Simulation summary

Formula; Case; Method; Remark; Segregation energy from a substitutional site in bulk Ru (negative if bound) (most stable site) [eV]
Ag-doped Σ13 (31-40)[0001] symmetric tilt grain boundary in hcp Ru; one solute atom per 0.83 nm²; RPBE; the same calculation in r2SCAN missed its lab check; -1.17